Simulation summary

With r²SCAN+rVV10, we obtain for a C atom (in C4FeO4; bonded to O and Fe; C-O 1.15 Å, C-Fe 1.75 Å; one of 2 alike) of the adsorbed product of the step Fe(CO)5 → Fe(CO)4* + CO on hydroxylated α-Al2O3(0001), with 15.3 bridging OH per nm² (coverage 0.73 per nm²) (remark: the product may have lower forms) a height h above the top non-H atom of the adsorbate-free slab of 3.1 angstrom. With r²SCAN+rVV10, we obtain for a Cl atom (in Cl4Mo; bonded to Mo, and to Ir of the surface; Cl-Mo 2.81 Å, Cl-surface Ir 2.40 Å) of reacted MoCl5 (split into Cl4Mo (on Ir and O) and Cl (on Ir)) on Ir(111), with a quarter layer of O in fcc hollows (2×2) (coverage 0.98 per nm²) (remark: other products may be lower) a height h above the top non-H atom of the adsorbate-free slab of 1.2 angstrom. With r²SCAN+rVV10, we obtain for an N atom (bonded to 2 C and Zr, and to Ta of the surface; N-C 1.47 to 1.48 Å, N-Zr 2.33 Å, N-surface Ta 2.33 Å; one of 2 alike) of intact adsorbed Zr(NEtMe)4 on distorted cubic TaN(100) without adsorbates (θ = 0.65 nm⁻²) (remark: the thin slab distorts; the surface is metastable, as it has a lower form) a height h above the top non-H atom of the adsorbate-free slab of 1.8 angstrom. With r²SCAN+rVV10, we obtain for a Cl atom (bonded to Mo; Cl-Mo 2.42 Å) of intact adsorbed MoO2Cl2 on pristine InP (110) facet (θ = 0.68 nm⁻²) a height h above the top non-H atom of the adsorbate-free slab of 2.5 angstrom. With r²SCAN+rVV10, we obtain for an N atom (in C6H18N3Ta; bonded to 2 C and Ta; N-C 1.45 Å, N-Ta 1.99 Å; one of 2 alike) of the adsorbed product of the step O-H* + O-Ta(NMe2)4* → (O)2Ta(NMe2)3* + HNMe2 (earlier: Ta(NMe2)5 binds at O-H and loses NMe2 as HNMe2) on amorphous InGaZnO4 with 6.9 OH per nm² (coverage 0.86 per nm²) (remark: one small patch, and a learned potential made the glass; the surface is metastable, as it has a lower form; the product may have lower forms) a height h above the top non-H atom of the adsorbate-free slab of 2.0 angstrom. Calculations on a W atom (bonded to 6 Cl, and to 2 Ni and 2 Al of the surface) of intact adsorbed WCl6 on pristine NiAl (110) facet (θ = 1.08 nm⁻²) with r²SCAN+rVV10 (remark: partly dissociated, with a bond stretched by over 18%; may be in another magnetic state; at best metastable, as a reacted form is lower) yield a height h above the top non-H atom of the adsorbate-free slab of 2.2 angstrom. With r²SCAN+rVV10, we obtain for an F atom (in F5W; bonded to W, and to Co of the surface; F-W 1.95 Å, F-surface Co 2.14 Å; one of 2 alike) of the adsorbed product of the step WF6 → WF5* + F* on bare Co(0001) slab (θ = 1.19 nm⁻²) (remark: the product may have lower forms) a height h above the top non-H atom of the adsorbate-free slab of 2.2 angstrom.